monoclinic MgRuGa₂ (No. 14) by r2SCAN -> number of electrons in occupied 4d states per Ru atom 7.7, centre of gravity of the occupied Ru 4d states with respect to the Fermi energy -2.23 eV, number of electrons in occupied 4s states per Ga atom 1.1, centre of gravity of the occupied Ga 4s states with respect to the Fermi energy -6.75 eV, number of electrons in occupied 4p states per Ga atom 2.3, centre of gravity of the occupied Ga 4p states with respect to the Fermi energy -3.50 eV
hexagonal ordered Ba₀.₅Sr₀.₅Sb (No. 189) by r²SCAN+rVV10 -> number of electrons in occupied 5p states per Ba atom 6.0, occupied Ba 5p band center relative to the valence band maximum -13.48 eV, number of electrons in occupied 5s states per Sb atom 1.8, occupied Sb 5s band center relative to the valence band maximum -8.52 eV, number of electrons in occupied 5p states per Sb atom 4.5, occupied Sb 5p band center relative to the valence band maximum -1.62 eV
monoclinic As₂Se₂S (No. 12) by r²SCAN+rVV10 -> number of electrons in occupied 4s states per As atom 1.9, occupied As 4s band center relative to the valence band maximum -10.38 eV, number of electrons in occupied 4p states per As atom 2.7, number of electrons in occupied 4p states per Se atom 4.3, occupied Se 4p band center relative to the valence band maximum -2.92 eV, number of electrons in occupied 3p states per S atom 4.4
triclinic C₁₄H₁₃N₃O₄S (No. 2) by r²SCAN+rVV10 -> number of electrons in occupied 2p states per N atom 3.0, occupied N 2p band center relative to the valence band maximum -5.77 eV, number of electrons in occupied 3p states per S atom 1.5, occupied S 3p band center relative to the valence band maximum -7.35 eV
tetragonal LaAu₂Ga₂ (No. 139) by r2SCAN -> number of electrons in occupied 4s states per Ga atom 1.2, centre of gravity of the occupied Ga 4s states with respect to the Fermi energy -6.54 eV, number of electrons in occupied 4p states per Ga atom 2.3, centre of gravity of the occupied Ga 4p states with respect to the Fermi energy -3.28 eV
K8NbPbAs5 (C2/c) by r²SCAN+rVV10 -> number of electrons in occupied 3p states per K atom 6.0, occupied K 3p band center relative to the valence band maximum -14.53 eV, number of electrons in occupied 4d states per Nb atom 4.1, number of electrons in occupied 6s states per Pb atom 1.7, occupied Pb 6s band center relative to the valence band maximum -7.99 eV, number of electrons in occupied 6p states per Pb atom 2.5
orthorhombic C₃H₃IO₂ (No. 64) by r²SCAN+rVV10 -> number of electrons in occupied 5p states per I atom 4.9, occupied I 5p band center relative to the valence band maximum -1.50 eV
orthorhombic Gd₂USe₅ (No. 62) by r2SCAN -> number of electrons in occupied 4p states per Se atom 4.5, occupied Se 4p band center relative to the valence band maximum -2.95 eV